Calculated properties

r2SCAN predicts that nitrogen solute at the Σ3[1-10](111) symmetrical tilt grain boundary in body-centered cubic tungsten (substitutional at the most compressed W site, one solute per 0.70 nm²) (remark: this method missed its lab check; the solute relaxes over 1 Å off that site) has an E_seg relative to an interstitial site in bulk W (negative if bound) of -1.39 eV.